According to DFT-HSE06, CsHgGeSe3 in C2/m has a calculated least direct gap of 2.37 eV, a calculated band gap with spin-orbit coupling of 2.09 eV and a calculated least direct gap with spin-orbit coupling of 2.33 eV.
According to r2SCAN+rVV10, Mo2TeSe3 in P-6m2 has a shear modulus of 33.6 GPa, a Young's modulus of 81.6 GPa, a Poisson ratio of 0.21, a density of 7.06 g/cm³, a hydrostatic bulk modulus of 37.4 GPa and a universal anisotropy index of 3.4.
At the r2SCAN+rVV10 level, NaAgTiCl6 in P312 shows a volume of 24 Å³ per atom.
According to DFT-r2SCAN, InPt2Ce2 in P4/mbm has a volume of 24 Å³ per atom.
At the DFT-r2SCAN level, Sr4CaAu5 in P4/mmm (remark: metallic, and in good metals electrons carry most of the heat) shows a bulk over shear modulus of 2.30, a longitudinal sound speed of 2.90 km/s, a transverse sound speed of 1.52 km/s, a mean sound speed of 1.70 km/s, a Debye temperature of 170 K and a minimum lattice thermal conductivity of 0.37 W/(m K).
At the DFT-r2SCAN level, HfAsP in P4/nmm shows a states at Fermi level with spin-orbit coupling of 0.35 per eV per atom.
According to r2SCAN+rVV10, C14H26AuF6N10Ni2O4P in P-1 has a volume of 10 Å³ per atom.
At the DFT-r2SCAN level, Pd2ScY in P4/mmm shows a reflectance (450 nm) of 29 %, a reflectance (550 nm) of 42 %, a reflectance (633 nm) of 59 % and a reflectance (650 nm) of 61 %.
According to r2SCAN shifted to the HSE06 gap, Ag2SrGeF8 in P2/m has a refractive index at 589 nm (at 34° from c) of 1.54, a refractive index at 589 nm (along b) of 1.55 and a refractive index at 589 nm (at 41° from a) of 1.55.
At the DFT-r2SCAN level, Fe5La2B4 in Fmmm shows an elastic constant (C44) of 101 GPa, an elastic constant (C55) of 110 GPa and an elastic constant (C66) of 56.5 GPa.
According to DFT-r2SCAN, CsNpTaO6 in Imma has a volume of 17 Å³ per atom.
According to DFT-r2SCAN, Ti2CuN in Cmcm has a volume of 12 Å³ per atom.